r²SCAN + SOC predicts that BaSr₄O₅ (space group C2/m) has a spin-orbit split-off energy of 0.16 eV, a spin-orbit-induced spin splitting in the valence band of 0.00 meV, a spin-splitting parameter α of the valence band of 0.00 eV Å, a conduction-band spin splitting of 0.00 meV and a linear spin-splitting coefficient of the conduction band of 0.00 eV Å.

r²SCAN+U predicts that Ba₃LaPu₂O₉ (space group P3m1) has an average Ba Bader charge of 1.59 e, an average La Bader charge of 2.08 e, an average Pu Bader charge of 2.48 e and an average O Bader charge of -1.31 e.